Calculated properties

Task: estimate the DD-RSH-CAM result for vanadium (V, which isn't a vacancy) on Nb's site in B-Nb2O5 (C2/c) (remark: this charge state isn't settled).
Answer: distance from the V atom to its nearest neighbour, O (charge -4) 1.94 Å and displacement of the V atom from the lattice site (charge -4) 0.18 Å

Q: What does HSE06 give for a vanadium-for-Ce substitution in ceria (cerium dioxide)?
A: The distance from the V atom to its nearest neighbour, O (charge +2) is 1.74 Å, the displacement of the V atom from the lattice site (charge +2) is 0.02 Å, the distance from the V atom to its nearest neighbour, O (charge +1) is 1.74 Å, the displacement of the V atom from the lattice site (charge +1) is 0.00 Å, the distance from the V atom to its nearest neighbour, O (charge -1) is 2.09 Å and the displacement of the V atom from the lattice site (charge -1) is 0.30 Å.